DFT results

optB86b-vdW predicts that a bilayer of WSSe (S-W-Se from the bottom) on MoSSe (S-Mo-Se from the bottom) in AbA BaB stacking (site letters run upward, cations lowercase and anions uppercase, layers constrained to equal in-plane lattice constants) (remark: not checked against measurements) has an electrostatic potential step (vacuum above minus below) of 1425.4 mV, an interlayer shear mode of rigid layers of 17.7 cm-1 and an interlayer breathing mode of rigid layers of 30.9 cm-1.
HSE06-D3(BJ) on r2SCAN+rVV10 geometries gives few-layer MoS₂ (5 layers, stacked AbA BaB AbA BaB AbA) (anion positions in capital letters, lowest atomic plane first) (remark: not checked against measurements) an electrostatic potential step (vacuum above minus below) of 0.0 mV and an out-of-plane 2D polarization (positive upward) of 0.000 pC/m.
optB86b-vdW predicts that a bilayer of H-WSTe (S-W-Te from the bottom) on MoSe2 in AbA AbA stacking (site letters run upward, cations lowercase and anions uppercase, layers constrained to equal in-plane lattice constants) (remark: not checked against measurements) has an electrostatic potential step (vacuum above minus below) of 1372.6 mV.
HSE06-D3(BJ) on r2SCAN+rVV10 geometries predicts that an antiparallel bilayer of CdBr2 on InSe midway between AbbA BaC and AbbA CbA stacking (site letters run upward, cations lowercase and anions uppercase, layers constrained to equal in-plane lattice constants) (remark: not checked against measurements) has an electrostatic potential step (vacuum above minus below) of 57.0 mV.
optB86b-vdW predicts that a parallel bilayer of boron phosphide on WS2 in AbA Bc stacking (site letters run upward, cations lowercase and anions uppercase, layers constrained to equal in-plane lattice constants) (remark: not checked against measurements) has an electrostatic potential step (vacuum above minus below) of 175.8 mV, an interlayer shear mode of rigid layers of 29.3 cm-1 and an interlayer breathing mode of rigid layers of 57.4 cm-1.
optB86b-vdW gives a 180°-twisted PtSe₂ bilayer with AbC AcB stacking (εxx = εyy = +4%, atomic planes listed from the bottom, A/B/C for anions and a/b/c for cations) (remark: not checked against measurements) an electrostatic potential step (vacuum above minus below) of 78.7 mV, an interlayer shear mode of rigid layers of 18.5 cm-1, an interlayer breathing mode of rigid layers of 30.8 cm-1 and a mean electrostatic potential at the upper layer's atoms minus the lower's of 64.5 mV.
optB86b-vdW predicts that a 180°-twisted HfSe₂ bilayer with AbC AcB stacking (εxx = εyy = +4%, atomic planes listed from the bottom, A/B/C for anions and a/b/c for cations) (remark: not checked against measurements) has an electrostatic potential step (vacuum above minus below) of 45.3 mV, an interlayer shear mode of rigid layers of 11.8 cm-1, an interlayer breathing mode of rigid layers of 26.4 cm-1 and a mean electrostatic potential at the upper layer's atoms minus the lower's of 37.3 mV.
rev-vdW-DF2 gives an antiparallel bilayer of GaSe-type AlTe on InSe in AbbA BaaB stacking (sites lettered from the bottom, anions in capitals, strained to a common lattice) (remark: not checked against measurements) an electrostatic potential step (vacuum above minus below) of 163.3 mV, an interlayer shear mode of rigid layers of 12.2 cm-1 and an interlayer breathing mode of rigid layers of 24.6 cm-1.